Calculated properties

Calculations on GaAl3PSb3 (R3m) with OFR2 yield a near-Fermi-level density of states (DOS, window half-width ≈ 0.2 eV) of 0.036 states/eV per atom.
With GFN1-xTB (tight binding), we obtain for Ti3TaS4Se4 (P3m1, no. 156) (remark: doubtful: it relaxed to a cell whose proportions differ from the given one's by over 8%) a near-Fermi-level density of states (DOS, window half-width ≈ 0.4 eV) of 0.971 states/eV per atom.
Calculations on MoV2S5Te (P3m1, no. 156) with r2SCAN+D3(BJ) yield a wavenumber of the lowest-lying optical phonon at the Brillouin zone centre (negative if imaginary) of 22.27 cm^-1.
With HSE06, we obtain for Cu5Co (Cmmm, no. 65) a net magnetic moment μ of 0.32 μB per atom.
Calculations on InRbO2 (R3m, no. 160) with MACE-MPA-0 (machine-learned potential) yield a Voigt–Reuss–Hill shear modulus of 36.78 GPa, an aggregate Young's modulus Y (VRH) of 95.93 GPa, a C11 of 157.8 GPa, a C12 of 65.37 GPa, a C13 of 30.50 GPa and a C33 of 167.4 GPa.
With r2SCAN, we obtain for Bi2Sr2O2S3 (C2/m, no. 12) an effective mass of electrons of 0.42 m0.
With r2SCAN, we obtain for Rh2MgSrGe2 (P-3m1, no. 164) (on the lattice of CaMgRh2Ge2) an average nearest-neighbor distance of 2.603 Å and an average distance from the Sr site to its 14 nearest neighbors of 3.356 Å.
With HSE06, we obtain for WNb4 (I4/m, no. 87) a theoretical VBM–CBM gap of 0.00 eV.